Calculations on rhombohedral ordered Ga0.625Al0.375P (R3m) with PBEsol+D3 yield a computed E_gap of 1.28 eV.
With rVV10, we obtain for monoclinic C18H8N4S2 (C2/m) a formation energy per atom of 0.04 eV/atom.